DFT results

Compound; Case; Method; Remark; Bulk-to-segregation-site energy difference for the solute, substitutional in bulk RhAl as reference (negative = exothermic segregation) [eV]
Mg substituting for Al at the Σ3 (112)[1-10] symmetric tilt grain boundary in CsCl-type RhAl; substituting on the most compressed Al site, one solute atom per 0.87 nm²; r2SCAN; not checked against measurements; 0.17